DFT results

r²SCAN run on CdSe (No. 225), Au substitutional on Cd, substituted fraction x = 1/16 (remark: doubtful: a label or description may not fit the structure that was computed) finished: doped-site bond distance d_avg, averaged over the 6 nearest neighbours = 2.781 Å